DFT results

[WC] VInMg₂O₆ (#9), (001)-plane biaxial strain: +3%, cell clamped out of plane: calculated smallest valence-to-conduction band gap at the same k-point = 2.020 eV
[LDA] BiRuO3 (R3c), +1.6% biaxial strain in the (0001) plane: mean atomic volume = 11.8 Å^3/atom
[r²SCAN] cubic MoCaO₃ (remark: doubtful): density of states within about 0.2 eV of the Fermi energy = 0.347 states/eV per atom
[r²SCAN] CdZn3S4 (P3m1), -2.4% uniaxial strain along [1-100]: mean atomic volume = 20.7 Å^3/atom
[GGA-PBEsol] HfZrSe4, sheet, +2.4% uniaxial strain in its plane, at right angles to a shortest lattice vector, other dimensions held: ionisation energy = 5.55 eV
[rSCAN] Al₂Cr₂NbHfC₂ (#156): calculated VBM–CBM gap = 0.00 eV
[SevenNet-l3i5 (machine-learned potential)] CrMoC (P3m1): elastic stiffness constant C44 = 74.87 GPa, ν (Hill average) = 0.374, isotropic aggregate V_P = 6.925 km/s, v_t (polycrystal) = 3.107 km/s, Debye temperature from elastic wave velocities = 463.3 K
[GGA-PBE] MnAl (Pm-3m): density of states within about 0.2 eV of the Fermi energy = 1.000 states/eV per atom, Fermi velocity averaged over the Fermi surface = 2.603 10⁵ m/s, electron spin polarization in an energy window around E_F = -81.16 %, highest spin moment of any atom = 1.866 μ_B, free-carrier plasma energy averaged over all directions = 4.608 eV, direction-averaged resistivity scaling figure of merit (ρ_0λ) = 8.479 10⁻¹⁶ Ω m² [measured: MnAl (τ, P4/mmm): ordered moment = 1.94 μB (for Mn)]